zinc-blende BePo (F-43m)
functional: PBEsol
bulk modulus K: 52 GPa

Bi3SbW2O12 (Cm)
functional: PBEsol
remark: doubtful
electron effective mass: 1.84 m_e

LaMnFeSi2 (I-4m2), (100) surface, 7.9 Å film
functional: HSEsol
remark: doubtful: it includes the strain energy of another functional's geometry
surface energy γ: 1.91 J m⁻²

orthorhombic CaTiO3 (Pnma), Ta substituting for Ti, 12.5% Ta
functional: PBEsol
remark: doubtful
net spin magnetisation per cell: 0.162 Bohr magnetons
maximum spin magnetic moment on a single atom: 0.021 Bohr magnetons